Computed values

AM05 run on In₂O₆Pb₃ in I4/mmm, tetragonal (remark: doubtful: it includes the strain energy of another functional's geometry) finished: formation energy = -1.1 eV per atom
hybrid DFT (HSE06) run on Al₂Nb₅Ti in P-4m2, tetragonal finished: formation energy = -0.2 eV per atom
DFT (PBEsol) run on Sb₅Se₄ in I4/m, tetragonal finished: formation energy = 0.0 eV per atom
MS1 run on WPd8 in I4/mmm (remark: doubtful: it includes the strain energy of another functional's geometry) finished: formation energy = -0.1 eV per atom
MACE-MPA-0 (machine-learned potential) run on AlO₆SiTa in P4₂nm, tetragonal finished: formation energy = -3.0 eV per atom
MACE-MPA-0 (machine-learned potential) run on AlB₄Mn₂Ta in Pmmm, orthorhombic finished: formation energy = -0.5 eV per atom
DFT (PBEsol) run on CuZnInSe3 in Cm finished: formation energy = -0.5 eV per atom
DFT (PBEsol) run on Ga₂SSeTe in Cm, monoclinic finished: formation energy = -0.5 eV per atom